Simulation summary

rutile GeO<sub>2</sub>, C on the O site (CO), defect charge -1, spin moment 1 μ<sub>B</sub>, scattering by free carriers excluded, direction-averaged by r2SCAN + T-matrix and Boltzmann transport (remark: this method missed its lab check on dopants that give free carriers; the defect's scattering is probably a little low; leaves out scattering by the defect's spin or reorientation) => n<sub>defect</sub> for a 10% reduction in κ<sub>L</sub> at room temperature 1.2e+20 per cm³